## Fe4In4Th8As3PO20 (space group P4mm)
DFT (r2SCAN) results
shear modulus G: 49 GPa
elastic modulus (E): 132 GPa